amorphous Ga2O3, Ga atom (neighbours O at 1.84, 1.87, 1.91, 2.05 and 2.08 Å; nearest metal Ga at 2.97 Å; 3.73 Å from the defect) at an O vacancy (charge +1; the missing O was bonded to 3 Ga; nearest metals Ga at 1.7 Å, Ga at 1.7 Å, Ga at 1.8 Å, Ga at 3.7 Å and Ga at 3.7 Å); LAK on r²SCAN geometries (remark: not checked against measurements; a learned potential made the glass; the isotropic part lacks core polarization; this form is never the stable one in HSE06); isotropic component of the ⁶⁹Ga hyperfine coupling tensor 42.6 MHz; smallest-magnitude ⁶⁹Ga A-tensor principal value 38.1 MHz; intermediate-magnitude principal value of the ⁶⁹Ga hyperfine tensor 38.3 MHz; largest-magnitude principal value of the ⁶⁹Ga hyperfine tensor 51.3 MHz
low-density a-InGaZnO$_4$ model with ρ = 5.24 g·cm⁻³, Ga atom (neighbours O at 1.84, 1.87, 1.88 and 1.94 Å; nearest metal Zn at 3.05 Å; 3.89 Å from the defect) at an O vacancy (charge +1; the missing O was bonded to 2 Ga and 1 Zn; nearest metals Ga at 1.8 Å, Ga at 1.8 Å, Zn at 2.1 Å, Zn at 2.9 Å and Zn at 3.6 Å); HSE06 on r²SCAN geometries (remark: not checked against measurements; a learned potential made the glass; the structure isn't a minimum in HSE06; this method's Ga and In couplings were 30 to 70% too small in two measured radicals; the isotropic part lacks core polarization; this form is never the stable one in HSE06); isotropic component of the ⁶⁹Ga hyperfine coupling tensor 77.4 MHz; smallest-magnitude ⁶⁹Ga A-tensor principal value 74.1 MHz; intermediate-magnitude principal value of the ⁶⁹Ga hyperfine tensor 74.5 MHz; largest-magnitude principal value of the ⁶⁹Ga hyperfine tensor 83.7 MHz